First-principles data

At the r2SCAN level, Zr substituting for Al at the Σ3 (112)[11̄0] symmetric tilt grain boundary in NiAl with the CsCl structure (solute concentration at the boundary of 1 atom/0.80 nm²) (remark: not checked against measurements) shows an impurity segregation energy at the most favourable site with respect to a substitutional lattice site in bulk NiAl (negative = exothermic) of -0.18 eV.